Compound & Space group & Functional & Remark & Result \\
\hline
K$_2$AlH$_5$ (potassium aluminum hydride) & P4/mmm & r2SCAN meta-GGA & - & m$_h$* (harmonic average over directions) 0.955 m_e \\
BeZn$_3$S$_4$ (beryllium zinc sulfide) & I-42m & DFT (PBEsol) & - & m$_h$* (harmonic average over directions) 0.419 m_e; Hill-averaged shear modulus G$_H$ 40.44 GPa; Hill Young's modulus E$_H$ 104.4 GPa; elastic stiffness c11 118.0 GPa; elastic stiffness c12 65.89 GPa \\
Rb$_2$ZrF$_4$Cl$_2$ & C2/m & r2SCAN meta-GGA & doubtful: two programs disagree under PBEsol & m$_h$* (harmonic average over directions) 6.006 m_e \\
AcAg$_2$BSeS$_3$ & P1 & r2SCAN meta-GGA & - & m$_h$* (harmonic average over directions) 0.433 m_e; ΔH$_{mix}$ relative to AcAg$_2$BS$_4$ (I222) and AcAg$_2$BSe$_4$ (I222) 3.815 meV per atom \\
K$_2$HfBrI$_5$ & I4mm & r2SCAN meta-GGA & doubtful & m$_h$* (harmonic average over directions) 0.773 m_e \\
ordered Mg$_{0.5}$Hg$_{0.5}$S & I-42d & r2SCAN meta-GGA & - & m$_h$* (harmonic average over directions) 0.571 m_e \\
RbPbSbBr$_6$ & P312 & r2SCAN meta-GGA & doubtful & m$_h$* (harmonic average over directions) 3.107 m_e \\
HfTiZr2S6Se2 & Cm & rVV10 & - & m$_h$* (harmonic average over directions) 0.632 m_e; Hill-averaged shear modulus G$_H$ 22.50 GPa; Hill Young's modulus E$_H$ 56.45 GPa; maximum zone-centre vibrational frequency of the computational cell 320.0 cm-1; VRH Poisson's ratio 0.255 \\
BaSrC$_2$O$_6$ & P2$_1$/m & r2SCAN meta-GGA & doubtful & m$_h$* (harmonic average over directions) 2.908 m_e \\
Ca$_4$Sc$_6$O$_{13}$ (calcium scandium oxide) & I-43m & DFT-LDA & doubtful & m$_h$* (harmonic average over directions) 6.008 m_e \\
Na$_3$Li$_2$InO$_4$ (sodium lithium indium oxide) & C2 & GAM & - & m$_h$* (harmonic average over directions) 1.813 m_e \\
half-Heusler TiIrAs & F-43m & r2SCAN meta-GGA & - & m$_h$* (harmonic average over directions) 0.399 m_e \\
CdZnIn$_4$O$_8$ (cadmium zinc indium oxide) & R3m & r2SCAN+rVV10 & doubtful & m$_h$* (harmonic average over directions) 1.476 m_e \\
ordered BaSe$_{1.5}$S$_{0.5}$ & P1 & optB88-vdW & - & m$_h$* (harmonic average over directions) 1.179 m_e \\
Ba$_2$SrO$_3$ (barium strontium oxide) & P-3m1 & r2SCAN meta-GGA & - & m$_h$* (harmonic average over directions) 1.618 m_e \\
SrTeSO6 & R3 & rVV10 & doubtful & m$_h$* (harmonic average over directions) 3.624 m_e \\
MgNa$_2$SnS$_4$ (magnesium sodium tin sulfide) & I-4 & r2SCAN meta-GGA & - & m$_h$* (harmonic average over directions) 0.816 m_e; maximum zone-centre vibrational frequency of the computational cell 364.0 cm-1 \\
Bi$_2$P$_2$Te$_4$I$_3$Br & Cm & DFT-LDA & - & m$_h$* (harmonic average over directions) 0.410 m_e \\
Na$_3$Li$_3$TePo$_2$ & Imm2 & r2SCAN meta-GGA & doubtful & m$_h$* (harmonic average over directions) 0.530 m_e \\
RbNaZnO$_2$ (rubidium sodium zinc oxide) & C2/m & r2SCAN meta-GGA & doubtful & m$_h$* (harmonic average over directions) 1.202 m_e \\
Cu2 S4 Ti1 Zn1 & I-42m, tetragonal & DFT-LDA & doubtful & m$_h$* (harmonic average over directions) 3.354 m_e \\
ordered InSe$_{0.5}$S$_{0.5}$ & R3m & GAM & - & m$_h$* (harmonic average over directions) 0.302 m_e \\
Mg2Zn4Se3Te3 & P3m1 & OFR2 & - & m$_h$* (harmonic average over directions) 0.373 m_e \\
LaHBrI & P6$_3$mc & r2SCAN+D3(BJ) & - & m$_h$* (harmonic average over directions) 1.371 m_e \\
BaPb2SnTe4 & P2/m & r2SCAN meta-GGA & doubtful & m$_h$* (harmonic average over directions) 0.130 m_e \\
K2CaHfS4 & P2/m & r2SCAN meta-GGA & - & m$_h$* (harmonic average over directions) 0.605 m_e \\
MgBi$_2$F$_{12}$ (magnesium bismuth fluoride) & P-1 & r2SCAN+rVV10 & doubtful & m$_h$* (harmonic average over directions) 4.210 m_e \\
CaGaInS$_4$ (calcium gallium indium sulfide) & P4/nbm & r2SCAN+rVV10 & - & m$_h$* (harmonic average over directions) 0.802 m_e \\
B$_3$P$_2$N & P3m1 & MVS & - & m$_h$* (harmonic average over directions) 0.343 m_e \\
Mg$_4$ZnHgO$_6$ (magnesium zinc mercury oxide) & C2/m & BEEF-vdW & doubtful & m$_h$* (harmonic average over directions) 1.398 m_e \\
BaPbS$_2$ (barium lead sulfide) & Pm & DFT (PBEsol) & - & m$_h$* (harmonic average over directions) 0.401 m_e; Hill-averaged shear modulus G$_H$ 16.37 GPa; Hill Young's modulus E$_H$ 42.97 GPa; VRH Poisson's ratio 0.312; longitudinal sound velocity v$_l$ (polycrystalline) 3.230 km s⁻¹ \\
Mg$_3$CdHg$_2$S$_6$ (magnesium cadmium mercury sulfide) & C2/m & DFT (PBEsol) & doubtful & m$_h$* (harmonic average over directions) 0.997 m_e \\